Computed values

At the r2SCAN+D3(BJ) level, Sb substituting for Sn (site 3 of 3) in HfSn3S8 (space group Cm) (1 in 6) shows a unit-cell edge length a of 24.58 angstrom, a unit cell dimension b of 3.648 angstrom, a lattice parameter c of 6.381 angstrom, an average distance from the dopant site to its 6 nearest neighbors of 2.608 angstrom and a relative change in mean atomic volume of 0.111 %.
At the PBE level, the (110) surface of NbRu2Al (space group P4/mmm) (6.6 Å film) shows a work function of 4.63 eV.
According to PBE, Ge4Se3Sn2Te3 (space group No. 8) (remark: doubtful: the gap is so narrow that the bands may be inverted) has a CBM effective mass of 0.19 m_0.
At the LDA level, HfTaS2Te2 (space group P2/m) (remark: doubtful: it includes the strain energy of another functional's geometry) shows a ΔEf of -1.00 eV/atom.
At the r2SCAN level, B substituting for C (next to 1 Si) in Pt2Si3C3Sn2 (space group P3m1) (1 in 12) shows a density of states within about 0.4 eV of the Fermi energy of 0.219 states/eV per atom.
According to rVV10, a neutral Bi vacancy in tetragonal BiOBr (space group P4/nmm) (24-atom cell) (remark: doubtful) has a total spin moment ms of the cell of 0.255 μ_B and a largest on-site spin moment of 0.025 μ_B.
According to PBE+D3(BJ), neutral interstitial O in NbSe3TeW (space group No. 156) (supercell size: 24 atoms) has a maximum host-atom displacement Δr_max of 1.091 angstrom.
According to PBE, the (001) facet of ferruccite (BF4Na) (space group No. 63) (film thickness 3.4 Å) has a CBM depth below vacuum of 1.55 eV.
At the PW91 level, a neutral Nb-on-Ta antisite defect in ordered Ta0.25Nb0.75C (space group No. 221) (supercell size: 32 atoms) (remark: doubtful: the k-mesh, or the interpolation on it, may be too coarse) shows a density of states within about 0.4 eV of the Fermi energy of 0.354 states/eV per atom.
At the MACE-MPA-0 (machine-learned potential) level, Ir6Ru (space group No. 12) shows a volume of 14.3 Å³ per atom.
At the PET-OMat-S (machine-learned potential) level, Ni2Pd (space group No. 164) shows a modulus of rigidity (Hill average) of 76.79 GPa, a Young's modulus (Voigt–Reuss–Hill average) of 202.6 GPa, an elastic constant C11 of 303.2 GPa, an elastic constant C12 of 139.2 GPa, an elastic constant C13 of 115.9 GPa and an elastic constant C33 of 332.9 GPa.
As measured, MoTe2 (P63/mmc) has an ionisation energy of 4.9 eV ((0001) face, photoemission). At the r2SCAN+rVV10 level, an isolated sheet of 2H-MoTe2 (3-layer slab) shows an E_vac − E_VBM of 4.96 eV.